We ran r2SCAN+rVV10 on R-3m YOF(01-12) on Fm-3m Au(111) (remark: this method missed its lab check) and found that its static permittivity of the film along the normal is 12.0. We ran r2SCAN+rVV10 on orthorhombic YAlO3 (100) on cubic RuAl (110) (remark: this method missed its lab check) and found that its static permittivity of the film along the normal is 15.9. We ran r2SCAN+rVV10 on cubic La2Hf2O7 (110) on fcc Pd (110) (remark: this method missed its lab check) and found that its static permittivity of the film along the normal is 25.0. We ran r2SCAN+rVV10 on cubic C (100) on hexagonal WC (10-10) (remark: this method missed its lab check) and found that its static permittivity of the film along the normal is 5.80. We ran r2SCAN+rVV10 on HfO2 (011) [Pbca] on hexagonal Ti (0001) (remark: this method missed its lab check) and found that its static permittivity of the film along the normal is 20.0. We ran r2SCAN+rVV10 on Fm-3m BaF2(111) on monolayer WS2 (remark: this method missed its lab check) and found that its static permittivity of the film along the normal is 7.40. When I41/amd ZrSiO4(110) on Fm-3m TaN(100) is calculated with r2SCAN+rVV10 (remark: this method missed its lab check), the static permittivity of the film along the normal is 12.5. We ran r2SCAN+rVV10 on P4/nmm LaOBr(001) on Pm-3m NiAl(110) (remark: this method missed its lab check) and found that its static permittivity of the film along the normal is 11.1. We ran r2SCAN+rVV10 on ferroelectric orthorhombic HfO2 (210) on hexagonal WC (11-20) (remark: this method missed its lab check) and found that its static permittivity of the film along the normal is 19.6. We ran r2SCAN+rVV10 on monoclinic Y2SiO5 (11-1) on fcc Rh (111) (remark: this method missed its lab check) and found that its static permittivity of the film along the normal is 11.5. When monoclinic HfZrO4 (102) on hexagonal Ti (0001), which rearranged is calculated with r2SCAN+rVV10 (remark: this method missed its lab check), the static permittivity of the film along the normal is 21.4. When Pnma YAlO3(001) on Fm-3m TiN(100) is calculated with r2SCAN+rVV10 (remark: this method missed its lab check), the static permittivity of the film along the normal is 17.3. We ran r2SCAN+rVV10 on Fm-3m CaF2(111) on P-6m2 WN(0001) (remark: this method missed its lab check) and found that its static permittivity of the film along the normal is 6.93. When cubic BaF2 (111) on hexagonal WC (10-11) is calculated with r2SCAN+rVV10 (remark: this method missed its lab check), the static permittivity of the film along the normal is 7.40. We ran r2SCAN+rVV10 on P42/mnm MgF2(100) on P-6m2 WN(10-10), which rearranged (remark: this method missed its lab check) and found that its static permittivity of the film along the normal is 5.37. We ran r2SCAN+rVV10 on Fm-3m BaF2(111) on Fm-3m TaN(100) (remark: this method missed its lab check) and found that its static permittivity of the film along the normal is 7.38.